Calculated properties

[r2SCAN+rVV10] zero-bias junction of FE Hf₀.₅Zr₀.₅O₂(001) (Pca2_1) with O-terminated RuO₂(100) on both sides, 8 cation planes thick, ordered alloy, rutile RuO2 strained to fit the film, abrupt single-domain model, polarization counted from cubic fluorite, with 1/2 H added for each outermost cation at its top interface, polarized toward the top interface, at the interface that the polarization points away from (remark: not checked against measurements; an electrode reconstructed; the film reconstructed here): areal density of contacts from the film's Hf to the electrode's Ru = 6.3 per nm², shortest length of contacts from the film's Hf to the electrode's Ru = 3.06 Å, mean length of contacts from the film's Hf to the electrode's Ru = 3.21 Å